Computed values

According to r2SCAN meta-GGA, an ordered alloy with Mg substituting for 1 of 16 Si atoms in Si (Fd-3m) (neutral Si15Mg cell of symmetry F-43m, in shear on (111) along [11-2], other stresses relaxed) has a distance between the Si-Si neighbours that the load stretches most (at 17.5% shear strain) of 2.393 Å, a distance between the Si-Si neighbours that the load stretches most (at 21% shear strain) of 2.401 Å, a distance between the Si-Si neighbours that the load stretches most (at 24.5% shear strain) of 2.412 Å, a distance between the Si-Si neighbours that the load stretches most (at 28% shear strain) of 2.426 Å, a distance between the Si-Si neighbours that the load stretches most (at 31.5% shear strain) of 2.436 Å and a distance between the Si-Si neighbours that the load stretches most (at 35% shear strain) of 2.441 Å.